DFT results

[DD-PBE0 on HSE06 geometries] diamond cubic Si, interstitial Pt, +1 charge state, S = 1/2, approximate C2h symmetry (remark: probably depends on the cell's size): integrated spin density summed over all Pt sites = 0.05 electrons, integrated spin density summed over all Si sites = 0.95 electrons